First-principles data

At the DFT-PBEsol level, Ta3IrSi4 in Pm shows an average distance from the Ir site to its 3 nearest neighbors of 2.449 angstrom.